First-principles data

Compound & Space group & Case & Theory & N(E) within ~0.4 eV of E$_{F}$ [states/eV per atom] \\
\hline
Al$_{2}$Ga$_{2}$N$_{3}$P & Pmm2 & neutral antisite Al on the Ga sublattice (next to 4 N), supercell of 32 atoms & DFT-LDA & 0.048 \\